crystal  system  theory  remark  mean adsorption energy per adsorbate at 11.0 per nm² (negative values mean binding) [eV]
CH$_3$ adlayer on Al-terminated NiAl(100)  1.0 nm² cell  rev-vdW-DF2  not checked against measurements  -2.08